monoclinic Ca$_{3}$Ga$_{4}$Si$_{2}$ in No. 12; PET-MAD-S 1.6 (machine-learned potential); bulk modulus: 59 GPa
tetragonal Ga$_{4}$NPAs$_{2}$ in No. 121; GFN1-xTB (tight binding); bulk modulus: 67 GPa
monoclinic Sc$_{5}$GeS$_{5}$ in No. 12; PBEsol; bulk modulus: 84 GPa
TaRuRhGa in I-4m2; PBEsol; bulk modulus: 252 GPa
tetragonal Co$_{5}$Pt$_{3}$Pd$_{2}$ in No. 123; PBEsol; bulk modulus: 236 GPa
orthorhombic V$_{6}$CrMo$_{4}$In in No. 44; SevenNet-l3i5 (machine-learned potential); bulk modulus: 227 GPa
trigonal SrZn$_{2}$F$_{6}$ in No. 162; PET-MAD-S 1.6 (machine-learned potential); bulk modulus: 74 GPa
monoclinic CdHg$_{4}$Se$_{2}$S$_{3}$ in No. 5; Stillinger-Weber (force field); bulk modulus: 61 GPa
orthorhombic Sc$_{5}$PBi$_{2}$As$_{2}$ in No. 44; PET-OMat-S (machine-learned potential); bulk modulus: 73 GPa
YIr3B2 in P6/mmm; HSE06; bulk modulus: 271 GPa
monoclinic Mg$_{2}$Cd$_{2}$S$_{2}$TeSe in No. 6; MACE-MPA-0 (machine-learned potential); bulk modulus: 44 GPa
tetragonal Ti$_{5}$Mo$_{3}$ in No. 123; PET-OMAD-S (machine-learned potential); bulk modulus: 133 GPa
In6AlGa3P10 in C2; GFN1-xTB (tight binding); bulk modulus: 71 GPa
orthorhombic TiSi$_{6}$C$_{7}$ in No. 44; PBEsol; bulk modulus: 212 GPa
monoclinic La$_{2}$Co$_{2}$PbGe$_{3}$Si$_{2}$ in No. 5; MACE-MPA-0 (machine-learned potential); bulk modulus: 89 GPa
tetragonal cesium strontium chloride; PET-OMat-S+D3(BJ) (machine-learned potential); bulk modulus: 22 GPa
tetragonal NaLi$_{3}$Be$_{4}$Sb$_{4}$ in No. 107; PET-OMAD-S (machine-learned potential); bulk modulus: 42 GPa
Ag2ClBr in I-42d; GFN1-xTB (tight binding); bulk modulus: 39 GPa
SrScAs in I4/mmm; MACE-MPA-0 (machine-learned potential); bulk modulus: 32 GPa
V5Ni in Cmmm; MACE-MPA-0 (machine-learned potential); bulk modulus: 190 GPa
Li4Ga4S4TeSe3 in P1; PET-OMat-S (machine-learned potential); bulk modulus: 38 GPa
rhombohedral Lu$_{6}$IrO$_{12}$ in No. 148; r²SCAN; bulk modulus: 165 GPa
LiLuSeS in P1; HSE06; bulk modulus: 48 GPa
trigonal Ba$_{3}$Nb$_{2}$TiO$_{9}$ in No. 164; SevenNet-l3i5 (machine-learned potential); bulk modulus: 154 GPa
tetragonal Au$_{5}$Cu$_{4}$ in No. 139; SevenNet-0 (machine-learned potential); bulk modulus: 141 GPa
orthorhombic TaSbO$_{5}$ in No. 26; MACE-MPA-0+D3(BJ) (machine-learned potential) (remark: doubtful); bulk modulus: 189 GPa
rhombohedral K$_{3}$Ag$_{3}$As$_{2}$ in No. 166; PBEsol; bulk modulus: 27 GPa
orthorhombic Y$_{3}$RhPd$_{2}$InSn$_{2}$ in No. 38; SevenNet-0 (machine-learned potential) (remark: doubtful: it relaxed to a cell whose proportions differ from the given one's by over 8%); bulk modulus: 91 GPa
Ti4CuNi7Al4 in P-43m; EAM (force field); bulk modulus: 103 GPa
Ba4ZnAg2Al in Pmm2; PET-OMat-S (machine-learned potential); bulk modulus: 20 GPa
rhombohedral Ba$_{3}$La$_{4}$O$_{9}$ in No. 146; SevenNet-l3i5 (machine-learned potential); bulk modulus: 85 GPa
orthorhombic Nb$_{2}$W$_{3}$MoC$_{6}$ in No. 25; HSE06; bulk modulus: 368 GPa